{"formula": "orthorhombic Hf3Fe2Si3", "sg": "Cmcm", "xc": "DFT-r2SCAN", "number of electrons in occupied 5d states per Hf atom": 3.2, "centre of gravity of the occupied Hf 5d states with respect to the Fermi energy [eV]": -2.54, "number of electrons in occupied 3d states per Fe atom": 6.9, "centre of gravity of the occupied Fe 3d states with respect to the Fermi energy [eV]": -2.35, "number of electrons in occupied 3p states per Si atom": 3.1, "centre of gravity of the occupied Si 3p states with respect to the Fermi energy [eV]": -3.72}
{"formula": "monoclinic Cs2Gd6N2Te7", "sg": "C2/m", "xc": "r2SCAN+rVV10 shifted to the HSE06 gap", "calculated energy difference ΔE (absorption onset minus band gap) [eV]": 0.08, "direct-transition absorption onset at α = 10 × 10⁴ cm⁻¹ [eV]": 2.74, "α_dir(589 nm) [per μm]": 4.9, "ideal solar cell efficiency for a 0.5 μm thick absorber with direct absorption only [%]": 27.9}
{"formula": "Rb2InBr5", "sg": "I4mm", "xc": "r2SCAN+rVV10", "Rb-site Vzz [×10²¹ V/m²]": 0.92, "asymmetry parameter of the electric field gradient at Rb": 0.43, "magnitude of e²qQ/h at the Rb site [MHz]": 2.97, "Rb NQR frequency ν_NQR (highest line) [MHz]": 1.53, "In-site Vzz [×10²¹ V/m²]": 4.14, "asymmetry parameter of the electric field gradient at In": 0.00}
{"formula": "rhombohedral KZn2UCl8", "sg": "R-3", "xc": "r2SCAN+U", "ΔEf [eV atom⁻¹]": -1.78}
{"formula": "cubic Co8IrS8", "sg": "Fm-3m", "xc": "DFT-HSE06", "highest Co on-site moment magnitude within atom-centered spheres [μB]": 1.98, "highest S on-site moment magnitude within atom-centered spheres [μB]": 0.11}
{"formula": "C6H15NO8", "sg": "P21", "xc": "r2SCAN+rVV10", "energy above the convex hull [meV per atom]": 132, "atomisation energy per atom [eV atom⁻¹]": 4.35, "crystallographic density Dx [g/cc]": 1.60}
{"formula": "monoclinic Ag2SO3", "sg": "P2_1/c", "xc": "DFT-r2SCAN", "bulk elastic modulus [GPa]": 53}
{"formula": "rhombohedral Rb4NaI5", "sg": "R-3m", "xc": "DFT-HSE06", "calculated VBM–CBM gap [eV]": 4.77}